Relaxed structures from a DFT study of atomic Ru adsorbed on Ru(10-15) precovered with 11.8 O per nm²

They can include metastable forms and reference structures, such as a clean host or a free molecule. Learned potentials proposed many of the starting structures, and made any amorphous part.

A slab (O16Ru81), relaxed in rev-vdW-DF2 with the first 40 atoms held:
97
Lattice="12.5651 0 0 -1.1695 10.7792 0 0 0 22.5" pbc="T T F"
Ru 6.883 0.747 6
Ru 6.591 3.442 6
Ru 6.299 6.136 6
Ru 6.006 8.831 6
Ru 0.308 0.034 6.134
Ru 0.016 2.728 6.134
Ru -0.276 5.423 6.134
Ru -0.569 8.118 6.134
Ru 4.544 1.856 6.804
Ru 4.252 4.551 6.804
Ru 3.96 7.246 6.804
Ru 3.667 9.941 6.804
Ru 10.535 1.143 6.937
Ru 10.242 3.838 6.937
Ru 9.95 6.533 6.937
Ru 9.657 9.227 6.937
Ru 2.498 0.271 7.607
Ru 2.205 2.966 7.607
Ru 1.913 5.661 7.607
Ru 1.621 8.355 7.607
Ru 8.196 2.252 7.741
Ru 7.903 4.947 7.741
Ru 7.611 7.642 7.741
Ru 7.318 10.337 7.741
Ru 0.159 1.381 8.411
Ru -0.134 4.075 8.411
Ru -0.426 6.77 8.411
Ru -0.718 9.465 8.411
Ru 6.149 0.667 8.544
Ru 5.857 3.362 8.544
Ru 5.564 6.057 8.544
Ru 5.272 8.752 8.544
Ru 10.385 2.49 9.214
Ru 10.092 5.185 9.214
Ru 9.8 7.88 9.214
Ru 9.508 10.574 9.214
Ru 3.81 1.777 9.348
Ru 3.518 4.471 9.348
Ru 3.225 7.166 9.348
Ru 2.933 9.861 9.348
Ru 8.348 0.914 9.969
Ru 8.074 3.602 10.003
Ru 7.774 6.291 9.976
Ru 7.505 8.993 10.03
Ru 1.746 0.198 10.142
Ru 1.453 2.872 10.127
Ru 1.149 5.58 10.097
Ru 0.852 8.269 10.112
Ru 5.962 1.996 10.816
Ru 5.663 4.717 10.817
Ru 5.385 7.4 10.818
Ru 5.091 10.103 10.819
Ru 11.994 1.294 10.905
Ru 11.704 3.99 10.931
Ru 11.41 6.687 10.919
Ru 11.086 9.387 10.948
Ru 3.986 0.434 11.645
Ru 3.664 3.124 11.614
Ru 3.079 8.512 11.612
Ru 3.413 5.823 11.651
Ru 9.693 2.438 11.803
Ru 9.396 5.099 11.806
Ru 9.086 7.81 11.777
Ru 8.792 10.486 11.77
Ru 1.288 4.283 12.387
Ru 1.003 6.902 12.375
Ru 0.687 9.561 12.415
Ru 1.561 1.539 12.464
Ru 7.261 3.517 12.48
Ru 6.688 8.914 12.504
Ru 7.483 0.813 12.569
Ru 6.893 6.207 12.564
O 9.378 1.01 13.176
Ru 11.918 2.78 13.22
O 9.018 3.71 13.238
O 8.765 6.42 13.181
Ru 10.973 10.645 13.229
O 2.872 0.262 13.306
O 2.58 3.047 13.293
Ru 11.643 5.366 13.294
O 2.289 5.712 13.347
Ru 4.791 7.283 13.348
Ru 11.292 8.017 13.35
O 1.978 8.369 13.3
Ru 4.485 10.092 13.345
Ru 5.41 1.921 13.355
Ru 5.106 4.685 13.355
Ru 9.09 9.165 14.008
O 0.45 1.36 14.156
O 6.642 0.718 14.437
O 6.054 6.121 14.438
O 7.337 9.002 14.37
O 11.591 3.91 14.648
O 4.458 8.668 14.608
O 5.185 3.294 14.657
O 11.476 6.679 14.67
O 10.823 9.389 14.808

A slab (O16Ru81), relaxed in rev-vdW-DF2 with the first 40 atoms held:
97
Lattice="12.5651 0 0 -1.1695 10.7792 0 0 0 22.5" pbc="T T F"
Ru 6.883 0.747 6
Ru 6.591 3.442 6
Ru 6.299 6.136 6
Ru 6.006 8.831 6
Ru 0.308 0.034 6.134
Ru 0.016 2.728 6.134
Ru -0.276 5.423 6.134
Ru -0.569 8.118 6.134
Ru 4.544 1.856 6.804
Ru 4.252 4.551 6.804
Ru 3.96 7.246 6.804
Ru 3.667 9.941 6.804
Ru 10.535 1.143 6.937
Ru 10.242 3.838 6.937
Ru 9.95 6.533 6.937
Ru 9.657 9.227 6.937
Ru 2.498 0.271 7.607
Ru 2.205 2.966 7.607
Ru 1.913 5.661 7.607
Ru 1.621 8.355 7.607
Ru 8.196 2.252 7.741
Ru 7.903 4.947 7.741
Ru 7.611 7.642 7.741
Ru 7.318 10.337 7.741
Ru 0.159 1.381 8.411
Ru -0.134 4.075 8.411
Ru -0.426 6.77 8.411
Ru -0.718 9.465 8.411
Ru 6.149 0.667 8.544
Ru 5.857 3.362 8.544
Ru 5.564 6.057 8.544
Ru 5.272 8.752 8.544
Ru 10.385 2.49 9.214
Ru 10.092 5.185 9.214
Ru 9.8 7.88 9.214
Ru 9.508 10.574 9.214
Ru 3.81 1.777 9.348
Ru 3.518 4.471 9.348
Ru 3.225 7.166 9.348
Ru 2.933 9.861 9.348
Ru 8.343 0.923 9.977
Ru 8.069 3.602 9.996
Ru 7.769 6.283 9.98
Ru 7.504 8.991 10.019
Ru 1.742 0.196 10.12
Ru 1.46 2.871 10.125
Ru 1.15 5.575 10.082
Ru 0.859 8.27 10.112
Ru 5.988 2.006 10.821
Ru 5.688 4.71 10.827
Ru 5.38 7.391 10.809
Ru 5.086 10.108 10.809
Ru 11.983 1.306 10.904
Ru 11.68 3.985 10.912
Ru 11.404 6.691 10.927
Ru 11.092 9.391 10.95
Ru 3.56 3.109 11.546
Ru 3.086 8.511 11.628
Ru 3.97 0.436 11.65
Ru 3.395 5.808 11.678
Ru 9.676 2.447 11.799
Ru 9.373 5.092 11.806
Ru 9.098 7.822 11.769
Ru 8.802 10.48 11.755
Ru 1.274 4.258 12.311
Ru 1.537 1.593 12.423
Ru 1 6.904 12.373
Ru 0.684 9.552 12.412
Ru 6.701 8.915 12.481
Ru 7.516 0.789 12.559
Ru 7.192 3.508 12.643
Ru 6.921 6.238 12.557
O 9.395 1.004 13.164
Ru 11.948 2.786 13.204
O 9.04 3.712 13.232
O 8.779 6.436 13.174
Ru 10.979 10.658 13.23
O 2.831 0.33 13.283
Ru 11.645 5.359 13.287
Ru 4.782 7.299 13.328
O 1.982 8.365 13.312
Ru 4.479 10.074 13.321
O 2.258 5.617 13.351
Ru 11.301 8.014 13.36
Ru 5.424 1.819 13.473
O 3.971 3.161 13.504
Ru 5.107 4.785 13.48
Ru 9.104 9.171 14.008
O 0.499 1.364 14.145
O 7.347 8.999 14.349
O 6.683 0.679 14.413
O 6.091 6.17 14.417
O 6.314 3.412 14.452
O 4.456 8.669 14.593
O 11.689 3.918 14.651
O 11.497 6.68 14.669
O 10.834 9.403 14.809

A slab (O16Ru80), relaxed in rev-vdW-DF2 with the first 40 atoms held:
96
Lattice="12.5651 0 0 -1.1695 10.7792 0 0 0 22.5" pbc="T T F"
Ru 6.883 0.747 6
Ru 6.591 3.442 6
Ru 6.299 6.136 6
Ru 6.006 8.831 6
Ru 0.308 0.034 6.134
Ru 0.016 2.728 6.134
Ru -0.276 5.423 6.134
Ru -0.569 8.118 6.134
Ru 4.544 1.856 6.804
Ru 4.252 4.551 6.804
Ru 3.96 7.246 6.804
Ru 3.667 9.941 6.804
Ru 10.535 1.143 6.937
Ru 10.242 3.838 6.937
Ru 9.95 6.533 6.937
Ru 9.657 9.227 6.937
Ru 2.498 0.271 7.607
Ru 2.205 2.966 7.607
Ru 1.913 5.661 7.607
Ru 1.621 8.355 7.607
Ru 8.196 2.252 7.741
Ru 7.903 4.947 7.741
Ru 7.611 7.642 7.741
Ru 7.318 10.337 7.741
Ru 0.159 1.381 8.411
Ru -0.134 4.075 8.411
Ru -0.426 6.77 8.411
Ru -0.718 9.465 8.411
Ru 6.149 0.667 8.544
Ru 5.857 3.362 8.544
Ru 5.564 6.057 8.544
Ru 5.272 8.752 8.544
Ru 10.385 2.49 9.214
Ru 10.092 5.185 9.214
Ru 9.8 7.88 9.214
Ru 9.508 10.574 9.214
Ru 3.81 1.777 9.348
Ru 3.518 4.471 9.348
Ru 3.225 7.166 9.348
Ru 2.933 9.861 9.348
Ru 8.346 0.909 9.966
Ru 8.068 3.6 10.01
Ru 7.771 6.297 9.983
Ru 7.479 8.994 10.035
Ru 1.753 0.207 10.128
Ru 1.454 2.864 10.133
Ru 1.149 5.592 10.102
Ru 0.861 8.259 10.103
Ru 5.967 1.992 10.817
Ru 5.664 4.715 10.816
Ru 5.392 7.42 10.811
Ru 5.103 10.085 10.816
Ru 11.988 1.31 10.899
Ru 11.699 3.993 10.935
Ru 11.403 6.684 10.906
Ru 11.08 9.387 10.939
Ru 3.662 3.119 11.617
Ru 3.09 8.511 11.615
Ru 3.983 0.431 11.667
Ru 3.405 5.829 11.665
Ru 9.098 7.841 11.735
Ru 8.82 10.462 11.728
Ru 9.697 2.44 11.81
Ru 9.39 5.098 11.809
Ru 1.276 4.284 12.383
Ru 0.96 6.908 12.405
Ru 0.676 9.575 12.381
Ru 1.516 1.501 12.489
Ru 7.265 3.516 12.478
Ru 7.52 0.802 12.57
Ru 6.903 6.217 12.558
Ru 6.821 8.922 12.666
O 8.774 6.477 13.149
O 9.445 0.957 13.158
Ru 11.904 2.789 13.225
Ru 10.981 10.576 13.228
O 2.854 0.259 13.329
O 2.555 3.032 13.275
O 9.007 3.709 13.258
Ru 5.112 4.694 13.35
Ru 11.618 5.368 13.292
Ru 4.794 7.275 13.35
Ru 11.291 8.025 13.296
O 1.959 8.375 13.289
Ru 5.426 1.902 13.352
O 2.262 5.716 13.354
Ru 4.497 10.096 13.351
O 0.379 1.377 14.184
O 7.424 8.986 14.266
O 6.673 0.711 14.432
O 6.067 6.123 14.435
O 5.177 3.285 14.638
O 11.544 3.92 14.648
O 11.229 6.66 14.635
O 4.429 8.664 14.594
O 10.862 9.39 14.65
